We ran r²SCAN on the point defect $\mathrm{V_{Pt}}^{0}$ (site 1 of 4) in Nb$_{2}$Pt$_{9}$Au in P4/mmm (24-atom supercell) and found that its average DOS within approximately ±0.4 eV of the Fermi level is 0.497 states/eV per atom.
We ran optB88-vdW on Ca$_{3}$Rh$_{8}$In in R3m and found that its average DOS within approximately ±0.4 eV of the Fermi level is 1.037 states/eV per atom.
We ran PBEsol on the point defect $\mathrm{Pd_{Cu}}$ in Cu$_{2}$SiTe$_{4}$ in P$\bar{4}$2m (substitution level 1/8) and found that its average DOS within approximately ±0.4 eV of the Fermi level is 0.614 states/eV per atom.
When CuIrS$_{2}$ in P2/m is calculated with MACE-MPA-0 (machine-learned potential), the average volume per atom is 17 Å³ per atom.
When the (100) surface of CaZn$_{2}$Al$_{2}$ in I4/mmm (6.1 Å thick film) is calculated with PBEsol, the workfunction is 3.9 eV.
When the (11$\bar{2}$0) surface of Hf$_{2}$Te$_{3}$ in R$\bar{3}$ (10.3 Å thick film) is calculated with HSE06 (remark: doubtful: it includes the strain energy of another functional's geometry), the surface formation energy is 0.6 J/m2.
When Ca2PbBr6 in P-31m is calculated with HSE06, the calculated minimum direct band gap is 4.649 eV.
We ran PBEsol on S substituting for Sb in HgSbP in P3m1 (1 in 9) and found that its energy of substitution is 0.6 eV.
When the (110) surface of FeCoPt$_{4}$Ni$_{4}$ in P4mm (7.5 Å thick film) is calculated with HISS (remark: doubtful: it includes the strain energy of another functional's geometry), the surface formation energy is 1.7 J/m2.
We ran MS-PBEl on the (10-10) surface of Sc3Ru2Ir in P-3m1 (3.9 Å film) and found that its average DOS within approximately ±0.2 eV of the Fermi level is 0.687 states/eV per atom.
When the point defect $\mathrm{V_{Sn}}^{0}$ (site 2 of 3) in Au$_{2}$Cu$_{3}$InSn$_{6}$ in P$\bar{3}$m1 (36-atom supercell) is calculated with PBEsol, the average DOS within approximately ±0.4 eV of the Fermi level is 0.394 states/eV per atom.
We ran MS-PBEl on Nb3SnS8 in Cm (remark: doubtful: the average over energy may be far from the value at the Fermi level itself, and can even change the other way) and found that its average DOS within approximately ±0.4 eV of the Fermi level is 0.589 states/eV per atom.
We ran PBEsol on the (10$\bar{1}$0) surface of Sr$_{2}$Mg$_{6}$Sn$_{3}$ in P$\bar{6}$2m (22.4 Å thick film) and found that its average DOS within approximately ±0.2 eV of the Fermi level is 0.310 states/eV per atom.
We ran r²SCAN on a neutral Co-on-Zr antisite in Hf3ZrCo4 in R-3m (32-atom cell) and found that its average DOS within approximately ±0.4 eV of the Fermi level is 0.420 states/eV per atom, its degree of spin polarisation around E$_{F}$ is 63.54 %, its total spin moment m$_{s}$ of the cell is 17.25 μ_B and its maximum local spin moment is 2.148 μ_B.
We ran SevenNet-0 (machine-learned potential) on the point defect $\mathrm{V_{O}}^{0}$ (site 4 of 4) in ordered Sn$_{0.25}$Ge$_{0.75}$O$_{2}$ in P2/m (48-atom supercell, elemental reference states) and found that its energy of formation is 4.2 eV.
We ran r²SCAN on the point defect $\mathrm{V_{Cl}}^{0}$ in SrClBr in P4/nmm (24-atom supercell) and found that its calculated width of the largest electronic gap close to E$_{F}$ is 3.268 eV and its calculated energy gap between occupied and unoccupied states is 0.773 eV.